Calculated properties

MgPd3Te4 (P-3m1) by r2SCAN meta-GGA → net magnetic moment μ 0.00 μ_B/atom
LiSr4SiS4 (Pban) by r2SCAN meta-GGA → net magnetic moment μ 0.00 μ_B/atom
ScCo7Ga16 (P1) by r2SCAN meta-GGA → net magnetic moment μ 0.00 μ_B/atom
Ta3WNi2N (I41/amd) by r2SCAN meta-GGA → net magnetic moment μ 0.00 μ_B/atom
Ni9Al6Si10 (Imm2) by DFT (PBEsol) → net magnetic moment μ 0.00 μ_B/atom
RbLa4As2Te3 (R3m) by r2SCAN meta-GGA → net magnetic moment μ 0.00 μ_B/atom
RuAlSi2P5 (P1) by r2SCAN meta-GGA → net magnetic moment μ 0.00 μ_B/atom
lithium tantalate (Pnna) by r2SCAN meta-GGA → net magnetic moment μ 0.00 μ_B/atom
Be4GeN4 (P42/nmc) by r2SCAN meta-GGA → net magnetic moment μ 0.00 μ_B/atom
CsBS6 (Pmn21) by r²SCAN+rVV10 → net magnetic moment μ 0.00 μ_B/atom
KRh3O6 (P63/m) by r2SCAN meta-GGA (remark: the magnetic order is undecided) → net magnetic moment μ 0.07 μ_B/atom
ZrSiSe (I4/mmm) by r2SCAN meta-GGA → net magnetic moment μ 0.00 μ_B/atom